cubic Si (Fd-3m, #227), tin impurity on a silicon site at a pure-edge Lomer dislocation, Burgers vector 1/2⟨110⟩, line along ⟨110⟩, glide plane (001), core structure: 5/7 ring, one defect per 15.4 Å of line | DFT-r2SCAN (remark: the crystal between the cell's cores is strongly sheared) | nearest-neighbor distance of Sn in bulk, q = 0 2.53 Å | q_Löwdin(Sn), bulk, defect charge 0 0.17 e | relaxation volume Ω_rel in the bulk for charge state 0 11.8 Å^3
one Sn interstitial in carbon-doped oxide (SiCOH) with one in four bridges being CH2, charge state q = 0, lowest-energy site per supercell, averaged over supercells | DFT-r2SCAN (remark: this method missed its lab check; the glass is a bond-switching model) | dNN of Sn 1.78 Å
Sn_i in amorphous InGaZnO4, charge state q = +4, lowest-energy site per supercell, averaged over supercells | DFT-r2SCAN (remark: this method missed its lab check; a learned potential made the glass) | dNN of Sn 1.96 Å
cubic Mo (Im-3m, #229), Mo-site Sn impurity at the screw dislocation (b = 1/2⟨111⟩), 1/2⟨111⟩ dislocation, line along ⟨111⟩, one defect every 8.1 Å along the dislocation | DFT-PBEsol | dNN(Sn) at the dislocation core 2.71 Å | q_Löwdin(Sn) at the dislocation core -0.37 e | core-centre distance of the minimum-energy site 1.6 Å | excess Voronoi volume of the lowest-energy site, evaluated in the undecorated dislocation core 3.3 %
interstitial Sn in a-SiCN:H with 39 at.% H, charge state q = +1, lowest-energy site per supercell, averaged over supercells | DFT-r2SCAN (remark: this method missed its lab check; the glass is a bond-switching model) | dNN of Sn 2.30 Å
an extra Sn atom in hydrogenated amorphous silicon nitride (SiN:H) with 20% H, charge +2, mean over cells' lowest sites | DFT-r2SCAN (remark: this method missed its lab check; the glass is a bond-switching model; the guest binds to a flaw of the glass in some cells) | dNN of Sn 2.21 Å
Sn_i in amorphous AlN, charge state q = 0, lowest-energy site per supercell, averaged over supercells | DFT-r2SCAN (remark: this method missed its lab check; a learned potential made the glass) | dNN of Sn 2.18 Å
cubic C (Fd-3m, #227), substitutional Sn on the C site at a perfect 60° dislocation, Burgers vector 1/2⟨110⟩, line along ⟨110⟩, glide plane (111), core structure: glide set, with a 5/7 ring and its core atoms paired along the line, one defect per 10.1 Å of line | DFT-r2SCAN | nearest-neighbor distance of Sn in bulk, q = 0 1.88 Å | q_Löwdin(Sn), bulk, defect charge 0 1.38 e | relaxation volume Ω_rel in the bulk for charge state 0 17.1 Å^3
hexagonal Zr (P6_3/mmc, #194), tin on a zirconium site at an I2-type (0001) stacking fault | DFT-r2SCAN | dNN(Sn), site closest to fault plane 3.158 Å | shortest interatomic distance to Sn at a site far from the fault 3.154 Å | relaxation volume Ω_rel in the bulk-like region distant from the fault -4.0 Å^3
a-SiOₓ with x = 1.5 and one extra Sn atom, charge state q = 0, lowest-energy site per supercell, averaged over supercells | DFT-r2SCAN (remark: this method missed its lab check; the glass is a bond-switching model) | dNN of Sn 2.33 Å
hexagonal SiC (P6_3mc, #186), Sn_Si at the Si core of the basal-plane 90° Shockley partial dislocation, 4H polytype, Burgers vector 1/3⟨1-100⟩, line along ⟨11-20⟩, glide plane (0001), core structure: glide set, with the double-period reconstruction, one defect per 12.3 Å of line | DFT-r2SCAN | nearest-neighbor distance of Sn in bulk, q = 0 2.09 Å | q_Löwdin(Sn), bulk, defect charge 0 1.09 e | relaxation volume Ω_rel in the bulk for charge state 0 9.6 Å^3